Computed values

| formula | functional | energy from the start [eV] |
|---|---|---|
| Si: silicon with 2 Si and 1 Sn added, structure 23d033 | PBEsol | -0.93 |